Computed values

| formula | space group | case | method | remark | surface energy relative to the bulk and H2 molecules [J/m²] |
|---|---|---|---|---|---|
| diamond-cubic Ge | Fd-3m | (001) surface, 4.3 Å film, hydrogen-capped | PBE+D3(BJ) | doubtful: it includes the strain energy of another functional's geometry | 0.755 |
| 3C-SiC | - | (110) face, 7.7 Å film, hydrogen-capped | PBEsol+D3 | doubtful: it includes the strain energy of another functional's geometry | 0.034 |
| zincblende Si₀.₅Ge₀.₅ | - | (110) face, 5.9 Å film, hydrogen-capped | PBE+D2 | doubtful: it includes the strain energy of another functional's geometry | 0.391 |
| SnSi₂ | #44 | (010) face, 18.4 Å film, hydrogen-capped | DFT-LDA | doubtful: it includes the strain energy of another functional's geometry | 0.265 |
| SnSi2Ge3 | I-4m2 | (100) surface, 8.1 Å film, hydrogen-capped | PET-OMat-S (machine-learned potential) | - | 0.178 |
| Si | - | (001) face, 12.2 Å film, hydrogen-capped | PET-OMat-S (machine-learned potential) | - | 0.384 |
| ordered Sn₀.₅Ge₀.₅ | #216 | (110) face, 8.8 Å film, hydrogen-capped | DFT (PBEsol) | doubtful: it includes the strain energy of another functional's geometry | 0.321 |
| ordered Sn₀.₂₅Si₀.₇₅ | #10 | (100) face, 5.7 Å film, hydrogen-capped | DFT (PBEsol) | - | 0.240 |
| ordered Ge₀.₂₅Si₀.₇₅ | #160 | (112̄0) face, 5.9 Å film, hydrogen-capped | DFT (PBE) | - | 0.175 |
| ordered Si₀.₅Sn₀.₅ | #186 | (112̄0) face, 8.5 Å film, hydrogen-capped | r2SCAN meta-GGA | - | 0.307 |
| C | Fd-3m | (110) surface, 6.3 Å film, hydrogen-capped | DFT (PBEsol) | - | -0.793 |